## Ga<sub>3</sub>Ni<sub>2</sub>Dy (P6/mmm, #191)
DFT-r2SCAN results
average volume of dysprosium atoms by Bader partitioning: 16.4 Å^3
average volume of nickel atoms by Bader partitioning: 14.4 Å^3
average volume of gallium atoms by Bader partitioning: 15.7 Å^3

## CaPdAu2 (P4/mmm)
DFT-r2SCAN results
average volume of calcium atoms by Bader partitioning: 11.5 Å^3
average volume of palladium atoms by Bader partitioning: 18.9 Å^3
average volume of gold atoms by Bader partitioning: 21.7 Å^3

## TcNb<sub>2</sub>Ta<sub>2</sub> (I4/mmm, #139)
DFT-r2SCAN results
average volume of tantalum atoms by Bader partitioning: 16.4 Å^3
average volume of niobium atoms by Bader partitioning: 17.0 Å^3
average volume of technetium atoms by Bader partitioning: 18.8 Å^3

## CuFe<sub>3</sub>Ti<sub>4</sub> (P4/mmm, #123)
DFT-r2SCAN results
average volume of titanium atoms by Bader partitioning: 10.2 Å^3
average volume of iron atoms by Bader partitioning: 16.8 Å^3
average volume of copper atoms by Bader partitioning: 17.1 Å^3

## Sn<sub>4</sub>Co<sub>2</sub>Sc<sub>3</sub> (C2/m, #12)
DFT-r2SCAN results
average volume of scandium atoms by Bader partitioning: 12.6 Å^3
average volume of cobalt atoms by Bader partitioning: 16.1 Å^3
average volume of tin atoms by Bader partitioning: 28.5 Å^3

## Ta2PdS5 (C2/m)
DFT-r2SCAN results
average volume of palladium atoms by Bader partitioning: 17.4 Å^3
average volume of tantalum atoms by Bader partitioning: 12.2 Å^3
average volume of sulfur atoms by Bader partitioning: 22.4 Å^3

## BaNi2Sb2 (P21/m)
DFT-r2SCAN results
average volume of barium atoms by Bader partitioning: 24.7 Å^3
average volume of nickel atoms by Bader partitioning: 16.2 Å^3
average volume of antimony atoms by Bader partitioning: 26.4 Å^3

## monoclinic TlPuSn2I8 (P2/m)
r2SCAN+U results
average volume of thallium atoms by Bader partitioning: 33.1 Å^3
average volume of plutonium atoms by Bader partitioning: 23.4 Å^3
average volume of tin atoms by Bader partitioning: 26.5 Å^3
average volume of iodine atoms by Bader partitioning: 52.5 Å^3

## ordered Cs<sub>0.5</sub>K<sub>0.375</sub>Na<sub>0.125</sub>Br (R-3m, #166)
r2SCAN+rVV10 results
average volume of cesium atoms by Bader partitioning: 40.0 Å^3
average volume of potassium atoms by Bader partitioning: 22.1 Å^3
average volume of sodium atoms by Bader partitioning: 11.2 Å^3
average volume of bromine atoms by Bader partitioning: 47.8 Å^3

## Li<sub>2</sub>K<sub>3</sub>F<sub>7</sub> (P2/m, #10)
DFT-r2SCAN results
average volume of potassium atoms by Bader partitioning: 17.9 Å^3
average volume of lithium atoms by Bader partitioning: 2.9 Å^3
average volume of fluorine atoms by Bader partitioning: 14.9 Å^3

## CrMnNa<sub>2</sub>Te<sub>4</sub> (P2/m, #10)
r2SCAN+rVV10 results
average volume of sodium atoms by Bader partitioning: 10.1 Å^3
average volume of manganese atoms by Bader partitioning: 13.1 Å^3
average volume of chromium atoms by Bader partitioning: 12.4 Å^3
average volume of tellurium atoms by Bader partitioning: 41.1 Å^3

## C<sub>6</sub>H<sub>12</sub>O<sub>4</sub>·H<sub>2</sub>O (C2, #5)
r2SCAN+rVV10 results
average volume of carbon atoms by Bader partitioning: 6.8 Å^3
average volume of hydrogen atoms by Bader partitioning: 4.5 Å^3
average volume of oxygen atoms by Bader partitioning: 15.9 Å^3

## Al<sub>2</sub>Ag<sub>3</sub>Ba (Cmcm, #63)
DFT-r2SCAN results
average volume of barium atoms by Bader partitioning: 28.7 Å^3
average volume of silver atoms by Bader partitioning: 26.5 Å^3
average volume of aluminum atoms by Bader partitioning: 13.1 Å^3

## Ga3AlSb4 (P-43m)
r2SCAN+rVV10 results
average volume of gallium atoms by Bader partitioning: 20.6 Å^3
average volume of aluminum atoms by Bader partitioning: 10.1 Å^3
average volume of antimony atoms by Bader partitioning: 39.3 Å^3

## Co<sub>5</sub>CeP<sub>3</sub> (Pnma, #62)
DFT-r2SCAN results
average volume of cerium atoms by Bader partitioning: 16.8 Å^3
average volume of cobalt atoms by Bader partitioning: 10.5 Å^3
average volume of phosphorus atoms by Bader partitioning: 14.0 Å^3

## GaIr<sub>5</sub>Sc<sub>4</sub> (P4/mmm, #123)
DFT-r2SCAN results
average volume of scandium atoms by Bader partitioning: 9.3 Å^3
average volume of iridium atoms by Bader partitioning: 22.4 Å^3
average volume of gallium atoms by Bader partitioning: 10.9 Å^3

## Zn<sub>3</sub>Po<sub>2</sub>Se (Cc, #9)
r2SCAN+rVV10 results
average volume of zinc atoms by Bader partitioning: 17.2 Å^3
average volume of polonium atoms by Bader partitioning: 41.8 Å^3
average volume of selenium atoms by Bader partitioning: 32.0 Å^3

## C<sub>12</sub>H<sub>20</sub>CoN<sub>6</sub>O<sub>8</sub>S<sub>2</sub> (C2/m, #12)
r2SCAN+rVV10 results
average volume of cobalt atoms by Bader partitioning: 9.1 Å^3
average volume of carbon atoms by Bader partitioning: 9.9 Å^3
average volume of oxygen atoms by Bader partitioning: 16.6 Å^3
average volume of nitrogen atoms by Bader partitioning: 12.2 Å^3
average volume of hydrogen atoms by Bader partitioning: 4.3 Å^3
average volume of sulfur atoms by Bader partitioning: 32.0 Å^3

## MgAg2Au2Ga (Pmc21)
DFT-r2SCAN results
average volume of magnesium atoms by Bader partitioning: 5.9 Å^3
average volume of silver atoms by Bader partitioning: 17.7 Å^3
average volume of gold atoms by Bader partitioning: 24.9 Å^3
average volume of gallium atoms by Bader partitioning: 14.4 Å^3

## rock salt LaS (Fm-3m, #225)
r2SCAN+rVV10 results
average volume of lanthanum atoms by Bader partitioning: 22.6 Å^3
average volume of sulfur atoms by Bader partitioning: 27.9 Å^3

## PtFr<sub>3</sub>O<sub>4</sub> (I4/mmm, #139)
DFT-r2SCAN results
average volume of francium atoms by Bader partitioning: 37.0 Å^3
average volume of platinum atoms by Bader partitioning: 20.3 Å^3
average volume of oxygen atoms by Bader partitioning: 16.2 Å^3

## CdP15 (P-1)
r2SCAN+rVV10 results
average volume of cadmium atoms by Bader partitioning: 20.9 Å^3
average volume of phosphorus atoms by Bader partitioning: 20.0 Å^3

## YNiIr2B (P4/mmm)
DFT-r2SCAN results
average volume of yttrium atoms by Bader partitioning: 12.8 Å^3
average volume of nickel atoms by Bader partitioning: 12.4 Å^3
average volume of iridium atoms by Bader partitioning: 19.5 Å^3
average volume of boron atoms by Bader partitioning: 6.5 Å^3

## VBr<sub>3</sub> (P-1, #2)
r2SCAN+U+rVV10 results
average volume of vanadium atoms by Bader partitioning: 10.2 Å^3
average volume of bromine atoms by Bader partitioning: 33.2 Å^3